compound  symmetry  system  functional  remark  result  measured
orthorhombic Sc₂PbSb  Cmcm  -  r2SCAN meta-GGA  -  density 6.854 g/cm³; mean distance to the nearest neighbour 2.902 Å; lattice constant a 4.242 Å; lattice constant b 22.88 Å; lattice constant c 4.183 Å; mean distance from the Pb site to its 9 nearest neighbours 3.124 Å  -
hexagonal Nb₃MnSi₂Sn₂  P6̄m2  -  PET-OMat-S (machine-learned potential)  without LO-TO splitting  top optical phonon 421 cm-1  -
BaIr2Ga5  Immm  +3% shear strain between [001] and [100]  PET-OMAD-S (machine-learned potential)  -  energy relative to the unstrained cell 1.378 meV/atom; shear stress 0.739 GPa  -
P4S9  P21/c  +2% uniaxial strain along [100]  HSE06+D3(BJ)  -  theoretical band gap 3.50 eV  -
hexagonal V₅Ge₃  P6₃/mcm  +3% biaxial strain in the (0001) plane, other dimensions held  DFT (PBEsol)  -  density of states within about 0.4 eV of the Fermi level 1.002 states/eV per atom; spin polarisation near the Fermi level 4.81 %; largest spin moment on one atom 0.508 μB; energy relative to the unstrained cell 33.36 meV/atom; mean in-plane stress, positive in tension 11.84 GPa  -
In7GaSb5As3  P3m1  at 4 GPa  MACE-MPA-0+D3(BJ) (machine-learned potential)  -  volume 29.6 Å³/atom  -
triclinic C₄₆H₂₆Br₆N₈O₁₂  P1̄  -  SevenNet-l3i5+D3(BJ) (machine-learned potential)  -  lowest optical phonon at the zone centre (negative if imaginary) 11.84 cm⁻¹  -
hexagonal KLuTe₂  P6₃/mmc  -  HSE06 hybrid DFT  -  volume 34.8 Å³/atom  -
ZrCrP  Pnma  -  PBEsol+DMFT  -  theoretical band gap 0.00 eV  -
H2Pb2O3  P-3m1  -  r²SCAN+rVV10  -  energy of formation -1.06 eV/atom  -
monoclinic TiZr₂S₅Se  Cm  -  PET-OMAD-S+D3(BJ) (machine-learned potential)  -  volume 19.6 Å³/atom  -
cubic Au₃SO₄F  P4̄3m  -  DFT (PBEsol)  without LO-TO splitting  top optical phonon 925 cm-1  -
3C-aluminium nitride  -  +1.5% shear strain between [110] and [001]  MGGAC  -  hole mass (harmonic mean over directions) 0.712 m_e  -
RuGa  Immm  -  DFT (PBEsol)  -  bulk modulus 207 GPa  -
orthorhombic Cd₂SSe  Cccm  -  HSE06 hybrid DFT  -  energy relative to the I41/amd order 0.215 meV/atom  -
cubic CrCo₃  Pm3̄m  -  r2SCAN meta-GGA  -  density of states within about 0.2 eV of the Fermi level 1.384 states/eV per atom; mean Fermi velocity 2.152 10⁵ m/s; shear modulus (Hill average) 165.5 GPa; Young's modulus (Hill average) 417.8 GPa; elastic constant C11 449.5 GPa; elastic constant C12 214.1 GPa  -
hexagonal TaAu₃  P6̄m2  -  DFT (PBEsol)  -  elastic Debye temperature 187.8 K  -
hexagonal Pt₂B  P6₃/mmc  -  MACE-MPA-0 (machine-learned potential)  -  bulk modulus 199 GPa  -
tetragonal Co₃RuNi₄  P4/mmm  -  MACE-MPA-0 (machine-learned potential)  -  bulk modulus 233 GPa  -
Cs2InSb  P21/m  +1% uniaxial strain along [010]  AM05  -  hole mass (harmonic mean over directions) 1.001 m_e; energy relative to the unstrained cell 0.372 meV/atom; uniaxial stress, positive in tension 0.244 GPa  -
monoclinic YTaN₂O  P2₁/c  -  DFT (PBEsol)  -  shortest distance from Ta to another atom 1.982 Å  -
ZrOs2Sn  Fm-3m  -  r²SCAN+SOC  -  mean electron mass 0.87 m_e  -
HfV2N  P4/nmm  -  PET-OMat-S (machine-learned potential)  doubtful: the cell is unstable against strain in DFT  bulk modulus 201 GPa  -
monoclinic CdN₆  P2₁/c  on the lattice of ZnN6  rev-vdW-DF2  -  theoretical band gap 2.68 eV  -
CaPtN  P42/mmc  -  SevenNet-l3i5 (machine-learned potential)  without LO-TO splitting  top optical phonon 831 cm-1  -
Cd2Al3GaSe8  C2  -  HSE06 hybrid DFT  -  density 4.560 g/cm³; mean distance to the nearest neighbour 2.438 Å; lattice constant a 8.242 Å; lattice constant b 10.80 Å; lattice constant c 8.242 Å; β of the conventional cell 89.99 °  -
tetragonal Co₄Fe₃Ni  P4̄m2  -  DFT (PBEsol)  -  density 8.938 g/cm³; mean distance to the nearest neighbour 2.441 Å; lattice constant a 3.452 Å; lattice constant c 7.200 Å; mean distance from the Co site to its 12 nearest neighbours 2.477 Å  -
monoclinic Ag₇Cu  C2/m  -  vdW-DF3-opt2  doubtful: it includes the strain energy of another functional's geometry  energy of formation 0.04 eV/atom  -
monoclinic As₂SSe₂  C2/m  at 1 GPa  rev-vdW-DF2  doubtful  onset of strong absorption (10 per μm) 1.085 eV  -
CaCuO2  Cmmm  at 16 GPa  DFT (PBEsol)  -  theoretical band gap 0.00 eV  CaCuO2 (P4/mmm) at ambient pressure: band gap 1.5 eV
trigonal Ni₇PtSn₈  P3̄m1  -  r²SCAN+SOC  -  theoretical band gap 0.00 eV  -
tetragonal Ag₈Ni  I4/mmm  -1.5% biaxial strain in the (001) plane  HSE12  -  density of states within about 0.2 eV of the Fermi level 0.236 states/eV per atom; energy relative to the unstrained cell 1.601 meV/atom; mean in-plane stress, positive in tension -0.551 GPa  -